HSE06 predicts that Ca4O3F2 (space group C2/m) has a calculated band-gap energy of 5.64 eV. r2SCAN+rVV10 gives monoclinic BiCl5La4 (space group C2/m) a calculated band-gap energy of 0.00 eV. r2SCAN predicts that tetragonal As3Ir4La2Sc (space group P-4m2) has a calculated band-gap energy of 0.00 eV. HSE06 gives monoclinic Al2GeS4 (space group C2/m) a calculated band-gap energy of 0.93 eV. HSE06 gives monoclinic K5S5U (space group C2/m) a calculated band-gap energy of 2.60 eV. HSE06 gives tetragonal F3Sn (space group P42/mcm) a calculated band-gap energy of 4.14 eV. HSE06 gives rhombohedral La2NiO6Zn (space group R-3) a calculated band-gap energy of 2.15 eV. r2SCAN+U predicts that monoclinic Ba2CuMoO6 (space group C2) has a calculated band-gap energy of 1.90 eV. HSE06 gives monoclinic Ba2NpO5 (space group C2/c) a calculated band-gap energy of 4.06 eV. GW (G0W0 from r2SCAN) predicts that beta-magnesium pyrophosphate has a calculated band-gap energy of 9.21 eV. r2SCAN+rVV10 gives orthorhombic Cd2MgMnTe4 (space group Pmm2) a calculated band-gap energy of 1.93 eV. HSE06 gives monoclinic GeN2OSi (space group Cm) a calculated band-gap energy of 5.26 eV.